Computed values

When Cr$_{2}$NiRh$_{5}$ [I4/mmm, no. 139] is calculated with r2SCAN meta-GGA, the single-crystal elastic constant C11 is 420 GPa, the single-crystal elastic constant C12 is 72.4 GPa, the single-crystal elastic constant C13 is 149 GPa, the single-crystal elastic constant C33 is 320 GPa, the single-crystal elastic constant C44 is 170 GPa and the single-crystal elastic constant C66 is 92.1 GPa.
We ran r2SCAN meta-GGA on YIr$_{2}$Al$_{10}$ [Cmcm, no. 63] and found that its single-crystal elastic constant C11 is 238 GPa, its single-crystal elastic constant C12 is 78.2 GPa, its single-crystal elastic constant C13 is 77.1 GPa, its single-crystal elastic constant C22 is 264 GPa, its single-crystal elastic constant C23 is 67.7 GPa and its single-crystal elastic constant C33 is 228 GPa.
We ran r2SCAN+rVV10 on Y2FeB [R3m] and found that its single-crystal elastic constant C11 is 109 GPa, its single-crystal elastic constant C12 is 64.5 GPa, its single-crystal elastic constant C13 is 22.3 GPa, its single-crystal elastic constant C33 is 109 GPa, its single-crystal elastic constant C44 is 13.9 GPa and its single-crystal elastic constant C14 is 6.1 GPa.
We ran r2SCAN meta-GGA on Mg2Pd3O8 [C2/m] and found that its single-crystal elastic constant C11 is 173 GPa, its single-crystal elastic constant C12 is 70.1 GPa, its single-crystal elastic constant C13 is 119 GPa, its single-crystal elastic constant C22 is 276 GPa, its single-crystal elastic constant C23 is 98.5 GPa and its single-crystal elastic constant C33 is 254 GPa.